We ran r²SCAN on SnGe4C [I-4m2] (+0.75% biaxial strain in the (001) plane) and found that its lattice constant a is 3.875 Å, its lattice constant c is 16.64 Å, its density is 5.601 g/cm³, its mean distance to the nearest neighbour is 2.331 Å, its shortest distance from C to its first shell of neighbours is 2.198 Å and its longest distance from C to its first shell of neighbours is 2.198 Å. We ran PBEsol on LaYPd2 [Amm2] and found that its lowest optical phonon at the zone centre (negative if imaginary) is 78.38 cm⁻¹, its electron-phonon coupling constant λ is 0.315 and its electrons' mean free path at 300 K is 6.927 nm. We ran HSE06 on HgZn2SeTe2 [Imm2] (+1% uniaxial strain along [010]) and found that its longest distance from Hg to its first shell of neighbours is 2.803 Å and its mean transverse strain is -0.298 %. When ScPdAg [I4mm] is calculated with PBEsol (remark: without LO-TO splitting), the highest zone-center phonon is 227 cm⁻¹. When Ti4V2C3 [P31m] is calculated with SevenNet-l3i5 (machine-learned potential) (remark: doubtful: the cell is unstable against strain in DFT), the shear modulus (Hill average) is 79.10 GPa, the Young's modulus (Hill average) is 206.1 GPa, the elastic constant C11 is 307.8 GPa, the elastic constant C12 is 104.5 GPa, the elastic constant C13 is 112.8 GPa and the elastic constant C33 is 290.2 GPa. We ran evGW0@r2SCAN on SrCaMo2O8 [I-4] and found that its calculated band gap is 6.14 eV. When V3Ni2 [I4/mmm] (+2% uniaxial strain along [001], other dimensions held) is calculated with MEAM (force field), the energy relative to the unstrained cell is 5.353 meV/atom and the uniaxial stress, positive in tension is 6.662 GPa. We ran PBEsol on BiAuOSe [Cmme] and found that its density of states within about 0.2 eV of the Fermi level is 0.033 states/eV per atom, its shear modulus (Hill average) is 29.50 GPa, its Young's modulus (Hill average) is 79.51 GPa, its Poisson's ratio (Hill average) is 0.348, its longitudinal speed of sound in a polycrystal is 3.408 km/s and its transverse speed of sound in a polycrystal is 1.647 km/s.